{"compound": "Al3SeS", "space_group": "P2/m", "method": "DFT-r2SCAN", "average nearest-neighbor distance at the 6-coordinate Al site [angstrom]": 2.832}
{"compound": "monoclinic Al2Ge2O7", "space_group": "C2/m", "method": "DFT-HSE06", "average nearest-neighbor distance at the 6-coordinate Al site [angstrom]": 1.958}
{"compound": "La3YAl4S12", "space_group": "Pm", "method": "DFT-r2SCAN", "average nearest-neighbor distance at the 6-coordinate Al site [angstrom]": 2.442}